DFT results

clean (111) facet of Cu, reaction [C2H2N3]* + HfCp(NMe2)3 → NMe2* + [C2H2N3]Hf(C5H5)(NMe2)2* (HfCp(NMe2)3 = (cyclopentadienyl)tris(dimethylamido)hafnium) at a full inhibitor layer of 1,2,4-triazole (bound by triazole → C2H2N3* + ½ H2; 5.4 per nm²), 1.48 nm² periodic slab, gas held at 10 Pa | transition-state theory on rev-vdW-DF2//r2SCAN+rVV10 (remark: not checked against measurements; a structure isn't fully relaxed; from a constrained structure, not a true saddle; with estimated vibrations) | log10 of the surface reaction rate constant relative to the adsorbed state, k in s⁻¹, T = 250 °C -18.0
amorphous SiO2 with 4.1 OH per nm², reaction O-H* + WCl5 → O-WCl4* + HCl at a full inhibitor layer of (dimethylamino)trimethylsilane (bound by SiMe3(NMe2) + H* → SiC3H9* + C2H7N; 2.8 per nm²), 1.45 nm² cell, gas at 10 Pa | transition-state theory on rev-vdW-DF2//r2SCAN+rVV10 (remark: not checked against measurements; one patch of a glass that a learned potential made; the slab has a lower form; with estimated vibrations) | log10 of the surface reaction rate constant relative to the adsorbed state, k in s⁻¹, T = 400 °C -4.0
amorphous MoO3 with 4.1 OH per nm² (a model of molybdenum's native oxide), reaction Ru(dmpd)2 → Ru(dmpd)* + dmpd* (Ru(dmpd)2 = bis(2,4-dimethylpentadienyl)ruthenium), 1.46 nm² cell, gas at 10 Pa | transition-state theory on rev-vdW-DF2//r2SCAN+rVV10 (remark: this method missed its lab check on sticking probabilities; a structure isn't fully relaxed; from a constrained structure, not a true saddle; includes a surface proton's move; its electronic state is in doubt; one patch of a glass that a learned potential made; with estimated vibrations) | log10 of the surface reaction rate constant relative to the adsorbed state, k in s⁻¹, T = 250 °C -10.3
a-Al2O3 slab with 7.2 surface OH per nm², reaction [CHO2]* + MoCl5 → Cl* + [CHO2]MoCl4* at a full inhibitor layer of HCOOH (bound by HCOOH + OH* → CHO2* + H2O; 4.5 per nm²), 1.11 nm² periodic slab, gas held at 10 Pa | transition-state theory on optB88-vdW//r2SCAN+rVV10 (remark: not checked against measurements; an unconfirmed saddle; one patch of a glass that a learned potential made; the slab has a lower form; with estimated vibrations) | log10 of the surface reaction rate constant relative to the adsorbed state, k in s⁻¹, T = 400 °C 3.4
clean TiN(100), reaction [C2H6N]* + Ru(EtCp)(dmpd) → dmpd* + [C2H6N]Ru(EtCp)* (Ru(EtCp)(dmpd) = (2,4-dimethylpentadienyl)(ethylcyclopentadienyl)ruthenium) at a full inhibitor layer of bis(dimethylamino)dimethylsilane (bound by SiMe2(NMe2)2 → SiC4H12N* + C2H6N*; 1.1 per nm²), less one molecule per cell,, 1.78 nm² periodic slab, gas held at 10 Pa | transition-state theory on optB88-vdW//r2SCAN+rVV10 (remark: not checked against measurements; a structure isn't fully relaxed; from a constrained structure, not a true saddle; its electronic state is in doubt; with estimated vibrations) | log10 of the surface reaction rate constant relative to the adsorbed state, k in s⁻¹, T = 250 °C -24.6
amorphous Si3N4 with 4.3 NH2 and 4.3 NH per nm², reaction [CH3O3S]* + Ru(EtCp)2 → EtCp* + [CH3O3S]Ru(EtCp) (Ru(EtCp)2 = bis(ethylcyclopentadienyl)ruthenium) at a full inhibitor layer of methanesulfonic acid (bound by MeSO3H + NH2* → CH3SO3* + NH3; 3.4 per nm²), 1.16 nm² cell, gas at 10 Pa | transition-state theory on HSE06-D3(BJ)//r2SCAN+rVV10 (remark: not checked against measurements; from a constrained structure, not a true saddle; its edge-sharing tetrahedra may be unusually reactive; one patch of a glass that a learned potential made; the slab has a lower form; with estimated vibrations) | log10 of the surface reaction rate constant relative to the adsorbed state, k in s⁻¹, T = 250 °C -45.2
hydroxylated (-111) surface of monoclinic ZrO2, with 4.5 bridging OH groups per nm², reaction C6H6N* + H2 → aniline + H* at a full inhibitor layer of aniline (bound by aniline + OH* → C6H6N* + H2O; 2.3 per nm²), 1.33 nm² periodic slab, gas held at 10 Pa | transition-state theory on HSE06-D3(BJ)//r2SCAN+rVV10 (remark: r2SCAN+rVV10 missed its lab check on layers' densities and losses; with estimated vibrations) | log10 of the surface reaction rate constant relative to the adsorbed state, k in s⁻¹, T = 250 °C 2.6
clean (110) facet of W, reaction [S]* + Mo(C6H6)2 → [S]Mo(C6H6)* + C6H6 at a full inhibitor layer of butanethiol (bound by BuSH → C4H9* + S* + ½ H2; 2.7 per nm²), 1.48 nm² periodic slab, gas held at 10 Pa | transition-state theory on optB88-vdW//r2SCAN+rVV10 (remark: not checked against measurements; an unconfirmed saddle; with estimated vibrations) | log10 of the surface reaction rate constant relative to the adsorbed state, k in s⁻¹, T = 250 °C -7.9